Q: What does HSEsol give for orthorhombic Mg2Se4Si (Pmn21, #31)?
A: The magnetic moment per atom is 0.00 μ_B/atom.

Task: estimate the r²SCAN+rVV10 result for PbThCl8 (Cm).
Answer: magnetic moment per atom 0.00 μ_B/atom

Task: estimate the r2SCAN result for Ga2SnBi2 (R3m).
Answer: magnetic moment per atom 0.00 μ_B/atom

Task: estimate the r2SCAN result for cubic GaPtZn (F-43m, #216).
Answer: magnetic moment per atom 0.00 μ_B/atom

Q: What does r²SCANh give for hexagonal BeN2Ti (P63mc, #186)?
A: The magnetic moment per atom is 0.00 μ_B/atom.

Task: estimate the r²SCAN+rVV10 result for trigonal Br8Ge2Sn3 (P-3m1, #164).
Answer: magnetic moment per atom 0.00 μ_B/atom

Q: What does r²SCAN+U give for trigonal Fe4O7Rb2 (P-31m, #162)?
A: The magnetic moment per atom is 0.00 μ_B/atom.

Q: What does r2SCAN give for Li10N3Br (P-6m2)?
A: The magnetic moment per atom is 0.00 μ_B/atom.